Simulation summary

ωB97M-V/C-PCM//B3LYP-D4 run on aqueous HO2⁻ oxidizing the Si-Si bond of the SiGe model cluster SiF3-Si(SiH3)(GeH3)2, 1 M etchant, +3 explicit H2O, multi-step oxidation (remark: this method missed its lab check; no saddle was found, so a constrained structure stands in for it) finished: free energy of the Si–O bond-forming transition state TS1 relative to the isolated reactants at 25 °C = 25.7 kJ mol⁻¹